Computed values

We ran r²SCAN on a Ga atom (bonded to 5 O at 1.86 to 2.06 Å) (the highest in coupling of 3 such) in amorphous InGaZnO_x (In/Ga/Zn molar ratio 2/2/1) (quenched structure 5, no defects) (remark: such values missed their lab check; a learned potential made the glass) and found that its NQCC C_Q for Ga-71 is 3.3 MHz and its asymmetry parameter η of the electric field gradient tensor is 0.42.

We ran rev-vdW-DF2 on the reaction CH2C(C)CH* → CH2CC* + CH* on Al-terminated RuAl(100) precovered with 1.9 tmm per nm² (1.07 nm² cell, tmm: trimethylenemethane) (remark: not checked against measurements) and found that its ΔE_rxn (species adsorbed separately) is 0.26 eV.

When the reaction Hf(NMe2)4 → HfC4H12N2* + C2H6N* + C2H6N* (Hf(NMe2)4 = tetrakis(dimethylamido)hafnium) at a full inhibitor layer of butanethiol (bound by BuSH → C4H9S* + H*; 0.7 per nm²) on dried amorphous SiO2, with strained, exposed Si and 1.4 free OH per nm² (1.45 nm² cell, gas at 10 Pa) is calculated with transition-state theory on rev-vdW-DF2//r²SCAN+rVV10 (remark: not checked against measurements; an unconfirmed saddle; one patch of a glass that a learned potential made; the product can fall back, so it assumes a further step that takes 1 s; the slab has a lower form; with estimated vibrations), the log10 of the net rate per site in s⁻¹ at 150 °C, ignoring competing reactions is -3.1, the log10 of the net rate per site in s⁻¹ at 250 °C, ignoring competing reactions is -6.3 and the log10 of the net rate per site in s⁻¹ at 350 °C, ignoring competing reactions is -8.6.

We ran PBEsol on the band of the twist of BH2 bonded to two Ge (one mode per cell) at the reacting site after the step BH3(g) + H* → BH2* + H2(g) (at a surface Ge atom next to Ge) on H-covered Si(001)-2×1 (2.4 nm² cell) (remark: not checked against measurements; the product may have lower forms; rough, from few k-points) and found that its IR intensity per cell summed over both in-plane directions is 14 km/mol.